Simulation summary

Ir(111)-(2×2)-O (θ = 1/4, fcc sites), I atom (in HfI3; bonded to Hf) of reacted HfI4 (split into HfI3 (on Ir and O) and I (on Ir)), coverage 0.98 per nm²; r2SCAN on r2SCAN+rVV10 geometries (remark: other products may be lower); net Bader charge of the iodine atom in the ground state: -0.55 e